Simulation summary

1. amorphous indium zinc oxide with an atomic In:Zn ratio of 2:1, O atom (bonded to 1 In and 3 Zn; 2.73 Å from the defect) at an O vacancy holding two H (charge 0; as two H on metals; the missing O was bonded to 2 In and 2 Zn; nearest metals In at 2.1 Å, Zn at 2.2 Å, Zn at 2.3 Å, In at 2.3 Å and Zn at 3.3 Å): r2SCAN meta-GGA (remark: not checked against measurements; a learned potential made the glass; with the core hole its sign may differ) O 1s XPS binding energy shift (initial-state approximation) referenced to the mean of all O sites in the defect-free film 0.04 eV, initial-state ΔBE(O 1s) vs. the same atom without the defect 0.28 eV
2. the gas-phase oxygen transfer RhCl(CO)2 + N2O → RhOCl(CO)2 + N2: ωB97X-D3(BJ) transition-state entropy at 298 K and 1 bar (relative to the separated reactants, triplet path) -143.3 J/(mol K), zero-point contribution to the transition-state enthalpy (relative to the separated reactants, triplet path) -4.9 kJ/mol
3. β-Si3N4 (P6_3/m, #176), Pd_Si center, overall spin moment 1 μB when the defect charge is -3, 0 μB when it is -4: r2SCAN meta-GGA (remark: an unsure charge correction; this method missed its lab check) charge-state transition level (4-/3-) referenced to the VBM 3.83 eV, charge-state transition level (4-/3-) under the CBM 1.16 eV
4. SiHCl3* → SiCl3* + H* on the Si-terminated tetragonal WSi2(112) surface: RPBE//rev-vdW-DF2 ETS relative to the gas-phase reactant 0.86 eV
5. CNH2* dissociation to NH2* + C* on C49-TiSi2(021) (Si termination, a < c < b setting): RPBE//rev-vdW-DF2 energy barrier for the surface reaction from the adsorbed initial state 0.47 eV
6. HfO2:Ti (9.38 cat%) in the monoclinic P21/c phase, zero external stress, random alloy modelled by one Hf29Ti3O64 SQS: r2SCAN meta-GGA (remark: not checked against measurements) E − E_Pca2_1 -65.1 meV per formula unit
7. Ni(cyclo[CCHCHCHCH]) adsorbed on Al/Ni-terminated NiAl(110) precovered with 3.2 I per nm², slab area 0.94 × 10⁻¹⁴ cm² per cell: rev-vdW-DF2 net charge of the adsorbed species by Bader analysis -1.51 e, work function change upon adsorption, ΔΦ -0.15 eV, largest harmonic frequency of the adsorbed species 3097 cm-1
8. Pca2_1 HfO2 (001) slab in vacuum (6 cation layers), P ∥ c, NH2⁻(ads) on the P+ face and H⁺(ads) on the P− face, 1 of each per 26 Å² cell: LDA on r2SCAN+rVV10 geometries (remark: not checked against measurements; rough, as the bare film leaves this phase) ΔE_rxn per pair of charges added to the faces (clean-slab reference, NH3 consumed, exothermic if negative) -0.943 eV
9. interstitial O in amorphous In-Ga-O with an In/Ga atomic ratio of 1/1, at a site where it rests at charge 0 as a peroxide ion, with O bonded to In at 2.17 Å, In at 2.19 Å, and O bonded to Ga at 1.96 Å, Ga at 2.20 Å, In at 2.29 Å, Fermi level at the conduction band minimum, against ½O2: DD-PBE0 (remark: a learned potential made the glass; not checked against measurements, and a related check on crystals missed; one site in one model) ΔEf (charge 0) 1.07 eV, ΔEf (charge -2) -1.70 eV
10. NbCl4 + CH3Cl abstraction channel of the gas-phase NbCl5 + CH3 reaction: ωB97M-V//ωB97X-D3(BJ) (remark: this method missed its lab check on activation energies) ΔH‡(298 K) relative to separated reactants on the doublet surface 21.2 kJ mol⁻¹
11. Cu adatom on the Al/Cu-terminated (100) surface of C2/m CuAl, ideally cut slab, termination of lowest surface energy, bulk cell with β = 125°: r2SCAN + transition-state theory with r2SCAN vibrations (remark: this method missed its lab check on pure metals' adatoms; a lower form of the defect may exist; this ideal face wouldn't be stable in equilibrium) log10 of the defect diffusion coefficient along [0-10] in cm²/s at 300 °C -5.1, base-10 logarithm of the surface mass-transport coefficient δD in cm³ s⁻¹ in the [0-10] direction at 100 °C, stoichiometric material -24.9, base-10 logarithm of the surface mass-transport coefficient δD in cm³ s⁻¹ in the [0-10] direction at 300 °C, stoichiometric material -19.9, base-10 logarithm of the surface mass-transport coefficient δD in cm³ s⁻¹ in the [0-10] direction at 400 °C, stoichiometric material -18.5
12. adsorbate-free W(110), O atom (bonded to 3 W of the surface) of reacted CO2 (split into CO (on W) and O (on W)), coverage = 0.88/nm2: r2SCAN ΔSCF on r2SCAN+rVV10 geometries (remark: its lab check passed, but had no case like this; other products may be lower) BE(O 1s) relative to the Fermi edge with single-line experimental calibration 530.58 eV
13. Si (Fd-3m) with As on 0.463% of the Si sites (2.3×10²⁰ cm⁻³), periodic array of neutral dopants, at the undoped r2SCAN lattice, no spin-orbit coupling: LAK on r2SCAN geometries (remark: the same calculation in HSE06 missed its lab check) EF relative to the VB edge 1.241 eV, optical (conductivity) effective mass of electrons 0.335 m0, bare free-carrier plasmon energy 0.973 eV
14. Ni3Si (Pm-3m, #221), H_i center, lowest-energy site, H coordinated by 6 Ni: r2SCAN meta-GGA partial charge on hydrogen from Bader analysis -0.21 e, volume of the H atom's Bader basin 2.4 Å3
15. amorphous 2:1:3 indium-gallium-zinc oxide, Zn atom (bonded to 4 O; to 5 O without the defect; 2.18 Å from the defect) at an O vacancy holding two H (charge +2; as one H on metal and a hydroxyl; the missing O was bonded to 1 In and 3 Zn; nearest metals Zn at 1.7 Å, Zn at 2.2 Å, Zn at 2.2 Å, In at 2.5 Å and Zn at 3.0 Å): r2SCAN meta-GGA (remark: not checked against measurements; a learned potential made the glass; without the cell's charged background, about 0.2 eV higher per unit of positive charge; with the core hole its sign may differ) Zn 1s XPS binding energy shift (initial-state approximation) referenced to the mean of all Zn sites in the defect-free film 0.63 eV, initial-state ΔBE(Zn 1s) vs. the same atom without the defect 0.55 eV
16. gas-phase dissociative electron attachment e⁻ + ZnCl2(NMe3) → ZnCl(NMe3)⁻ (as loosely held pieces) + Cl: ωB97M-V//ωB97X-D3(BJ) (remark: not checked against measurements) thermodynamic energy threshold E_thr at 0 K 3.10 eV
17. Mo (Im-3m, #229), Cl_i center, a further low-energy defect structure, 6 Mo adjacent to the Cl atom, which lies 1.58 Å from the closest ideal Mo site: r2SCAN+rVV10 on rescaled r2SCAN geometries (remark: not checked against measurements) ΔE without ZPE vs. the lowest-energy r2SCAN site (Cl next to 4 Mo) 0.12 eV
18. HN(CH3)2 adsorbate on the mixed molybdenum/nitrogen termination of beta-Mo2N(001): detailed balance with unit sticking on rev-vdW-DF2 (remark: this method missed its lab check on binding energies) log10(k_des/s⁻¹) at 200 °C 2.1, log10(k_des/s⁻¹) at 300 °C 4.7, log10(k_des/s⁻¹) at 400 °C 6.4
19. the aqueous cleavage of the Si-Si bond of SiH2(OH)-Si(GeH3)3 (a cluster model of SiGe) by HF2⁻, 3 further explicit waters, etchant at 1 mol/L, associative path: PBE0-D3(BJ)/SMD//B3LYP-D4 (remark: this method missed its lab check; the change with temperature is unreliable) log10 of the reaction rate per bond in 1/s from the Eyring equation at 80 °C with 1 M etchant 2.3
20. clean RuAl(110) surface, C atom (bonded to 3 H and N; one of 6 alike) of intact adsorbed Al(NMe2)3, coverage = 1.00/nm2: PBEsol ΔSCF on r2SCAN+rVV10 geometries (remark: its lab check passed, but had no case like this) BE(C 1s) relative to the Fermi edge with single-line experimental calibration 285.43 eV
21. gas-phase electron-impact dissociative ionization BH(PH3) + e⁻ → H⁺ + B(PH3) + 2e⁻: r2SCAN-D4//ωB97X-D3(BJ) (remark: not checked against measurements; a ground state's spin is unsure) thermodynamic energy threshold E_thr at 0 K 17.75 eV
22. isolated neutral In–W atom pair, lowest-energy electronic solution found, head-on encounter, energy as ECM: scalar-relativistic PBE0 (remark: not checked against measurements) r_min at 300 eV 0.979 Å, r_min at 1000 eV 0.737 Å, r_min at 3000 eV 0.543 Å
23. HBr/Cu(100), clean surface, non-dissociative adsorption, θ = 0.99 nm⁻²: r2SCAN+rVV10 (remark: this method missed its lab check; at best metastable, as a reacted form is lower in r2SCAN+rVV10) adsorption energy, defined as E(adsorbate/surface) − E(surface) − E(free adsorbate) -0.30 eV
24. 4H-SiC(0001), with one H on each top Si atom, after adsorbing 4.1 HF per nm², periodic surface cell, 0.98 nm² in area: r2SCAN+rVV10 (remark: a rebuilt layer, which a real surface needn't reach; on the hexagonally stacked one of this polytype's two terraces) ⟨q_Bader⟩ before modification, lifted surface Si bonded to 3 added F 2.87 e, post-modification mean Bader charge, lifted surface Si bonded to 3 added F 3.27 e, avg. Si–C backbond length, pre-modification (only bonds left intact, raised surface Si with 3 added F attached) 1.879 Å, mean interatomic distance r(Si–C) in the modified structure for intact back bonds of outward-displaced surface Si coordinated by 3 added F 1.832 Å
25. monoclinic ZrO2, Si_Zr center, charge +1, spin 1/2, about C1 symmetry, nucleus: O with 2 Zr at 2.08 to 2.12 Å and 1 O at 2.38 Å, with the most spin: HSE06 hybrid DFT Fermi contact hyperfine coupling a_iso of ¹⁷O -44.6 MHz, ¹⁷O anisotropic HFCC A_aniso (A∥ = A_iso + 2A_aniso) -122 MHz, ¹⁷O quadrupolar coupling constant CQ -13.6 MHz, ηQ 0.27, Voronoi atomic spin population ρ 0.813 electrons, s-orbital spin population in the atom's PAW sphere 0.011 electrons
26. electron-induced dipolar dissociation of gaseous GeF4(PH3) into F⁻ and GeF3(PH3)⁺: PBE0-D3(BJ)//ωB97X-D3(BJ) (remark: not checked against measurements) thermodynamic energy threshold E_thr at 0 K 8.82 eV
27. InGaZnO4 in the amorphous phase, In atom (bonded to 6 O; 3.24 Å from the defect) at interstitial H (charge -1; as a hydroxyl; nearest metals In at 2.4 Å, Zn at 2.5 Å, Ga at 2.6 Å, Zn at 2.9 Å and In at 3.0 Å): HSE06 on r2SCAN geometries (remark: such values missed their lab check, which had only other elements; a learned potential made the glass; the structure isn't a minimum in HSE06; it may ionize in a larger cell; metals trap two of the electrons, and in HSE06 such forms are almost never as stable as charge +1; the sign means little, as η is near 1) C_Q (e²qQ/h) of ¹¹⁵In -202 MHz
28. corundum (Al2O3), V_O-Si_Al complex, charge -2, spin 1/2, about C1 symmetry, nucleus: O with 4 Al at 1.85 to 1.97 Å, 2.96 Å from the atom with the most spin: HSE06 hybrid DFT Np↑ − Np↓ in the atom's PAW sphere 0.014 electrons
29. aqueous conversion of [Zn(NO3)(H2O)5]⁺ (octahedral, singlet, ligand bound by 1 O) to [Zn(NO3)(H2O)4]⁺ (trigonal bipyramidal, singlet, ligand bound by 1 O), balanced by liquid water; ligand, in any protonation state: nitrate: LC-ωPBE-D3(BJ)/SMD//B3LYP-D4 with no outer waters (remark: not checked against measurements) standard Gibbs free energy change at 25 °C 5.0 kJ mol⁻¹
30. gaseous SiH3(dmae), dmae: 2-dimethylaminoethoxo: PBE0-D3(BJ) molecular dipole 3.39 D, E_HOMO -6.74 eV, theoretical E_LUMO − E_HOMO 6.44 eV, ZPE 448.3 kJ mol⁻¹, standard molar entropy S°_m(298 K) 390 J/(mol K), harmonic frequency of the mode with the highest IR intensity 2196 cm-1
31. Cu solute at the Σ9(114)[1-10] STGB in fcc Rh, one segregated atom for every 1.23 nm² of boundary: r2SCAN meta-GGA (remark: this method missed its lab check) lowest segregation energy, referenced to a substitutional site in bulk Rh (negative values favour segregation) -0.25 eV
32. CH4 adsorbed on Hf/N-terminated HfN(100): r2SCAN+rVV10//rev-vdW-DF2 (remark: the same calculation in rev-vdW-DF2 missed its lab check on binding energies; the program warned about an electronic state) harmonic free energy of adsorption at 10 Pa and 200 °C 0.63 eV, harmonic free energy of adsorption at 10 Pa and 300 °C 0.81 eV, harmonic free energy of adsorption at 10 Pa and 400 °C 0.98 eV